zinc-blende SiC (3C, F-43m) with 6.25% In substitution on the C sublattice (3.0×10²¹ dopants/cm³), neutral dopants arranged periodically, fixed undoped r2SCAN cell, without spin-orbit interaction | TASK on r²SCAN geometries (remark: not checked against measurements; the conduction band edge is ill-defined) | shift on doping of the lowest level into which the conduction band edge splits (minority spin): -0.759 eV | spectral weight of the lowest level into which the conduction band edge splits (minority spin): 27 % | shift on doping of the second-lowest level into which the conduction band edge splits (minority spin): 0.383 eV | spectral weight of the second-lowest level into which the conduction band edge splits (minority spin): 63 %
SiGe (F-43m) at a substitutional S doping level of 3.7×10²⁰ cm⁻³ (Ge-site dopant fraction x = 1.56%), non-SOC calculation, atomically ordered alloy, regular array of charge-neutral dopants, local symmetry -43m, undoped lattice constants from r2SCAN | r2SCAN (remark: not checked against measurements; another form is close in energy, and other methods may prefer it; its carriers are neither clearly free nor bound; the conduction band edge is ill-defined) | shift on doping of the lowest level into which the conduction band edge splits: -0.199 eV | spectral weight of the lowest level into which the conduction band edge splits: 45 % | shift on doping of the second-lowest level into which the conduction band edge splits: 0.041 eV | spectral weight of the second-lowest level into which the conduction band edge splits: 24 % | shift on doping of the third-lowest level into which the conduction band edge splits: 0.174 eV | spectral weight of the third-lowest level into which the conduction band edge splits: 30 %
GaSb (F-43m) at a substitutional Ge doping level of 2.7×10²⁰ cm⁻³ (Ga-site dopant fraction x = 1.56%), periodically arranged neutral impurities, cell dimensions from r2SCAN+rVV10 for the undoped crystal, no spin-orbit interaction | r2SCAN (remark: not checked against measurements; the conduction band edge is ill-defined) | shift on doping of the lowest level into which the conduction band edge splits: -0.199 eV | spectral weight of the lowest level into which the conduction band edge splits: 44 % | shift on doping of the second-lowest level into which the conduction band edge splits: 0.056 eV | spectral weight of the second-lowest level into which the conduction band edge splits: 52 %
ZnO (P63mc) with Tl on 1.39% of the Zn sites (5.9×10²⁰ cm⁻³), periodic array of neutral dopants, at the undoped r2SCAN lattice, no spin-orbit coupling | LAK on r²SCAN geometries (remark: not checked against measurements; its carriers are neither clearly free nor bound; the conduction band edge is ill-defined) | shift on doping of the lowest level into which the conduction band edge splits (majority spin): -0.430 eV | spectral weight of the lowest level into which the conduction band edge splits (majority spin): 65 % | shift on doping of the second-lowest level into which the conduction band edge splits (majority spin): 0.586 eV | spectral weight of the second-lowest level into which the conduction band edge splits (majority spin): 34 %
cubic In2O3 (space group Ia-3) in which Te replaces 3.12% of the In atoms (9.5×10²⁰ cm⁻³), dopants: neutral and periodic, site neighbors: 6 O, lattice: undoped r2SCAN, site symmetry: 3, SOC: off | HSE06 on r²SCAN geometries (remark: not checked against measurements; another form is close in energy, and other methods may prefer it) | shift on doping of the lowest level into which the conduction band edge splits: -1.640 eV | spectral weight of the lowest level into which the conduction band edge splits: 24 % | shift on doping of the second-lowest level into which the conduction band edge splits: 0.239 eV | spectral weight of the second-lowest level into which the conduction band edge splits: 74 %
InP (F-43m) with F on 3.12% of the P sites (6.1×10²⁰ cm⁻³), periodic array of neutral dopants, at the undoped r2SCAN+rVV10 lattice, site symmetry mm2, no spin-orbit coupling | LAK on r²SCAN geometries (remark: not checked against measurements; another form is close in energy, and other methods may prefer it) | shift on doping of the lowest level into which the conduction band edge splits: -2.081 eV | spectral weight of the lowest level into which the conduction band edge splits: 7 % | shift on doping of the second-lowest level into which the conduction band edge splits: 0.121 eV | spectral weight of the second-lowest level into which the conduction band edge splits: 81 %
S-doped SiGe (F-43m, 6.25% of Si sites substituted, 1.5×10²¹ cm⁻³), non-SOC calculation, atomically ordered alloy, regular array of charge-neutral dopants, local symmetry -43m, undoped lattice constants from r2SCAN | HSE06 on r²SCAN geometries (remark: not checked against measurements; another form is close in energy, and other methods may prefer it; its carriers are neither clearly free nor bound; the conduction band edge is ill-defined) | shift on doping of the lowest level into which the conduction band edge splits: -0.447 eV | spectral weight of the lowest level into which the conduction band edge splits: 49 % | shift on doping of the second-lowest level into which the conduction band edge splits: 0.161 eV | spectral weight of the second-lowest level into which the conduction band edge splits: 44 %
cubic SrTiO3 (Pm-3m) doped with Mo on 3.7% of the Ti sites (6.2×10²⁰ cm⁻³), periodic array of neutral dopants, at the undoped r2SCAN lattice, site symmetry 4/mmm, no spin-orbit coupling | TASK on r²SCAN geometries (remark: not checked against measurements; another form is close in energy, and other methods may prefer it; the conduction band edge is ill-defined) | shift on doping of the lowest level into which the conduction band edge splits (majority spin): -0.634 eV | spectral weight of the lowest level into which the conduction band edge splits (majority spin): 18 % | shift on doping of the second-lowest level into which the conduction band edge splits (majority spin): -0.344 eV | spectral weight of the second-lowest level into which the conduction band edge splits (majority spin): 13 % | shift on doping of the third-lowest level into which the conduction band edge splits (majority spin): 0.038 eV | spectral weight of the third-lowest level into which the conduction band edge splits (majority spin): 61 %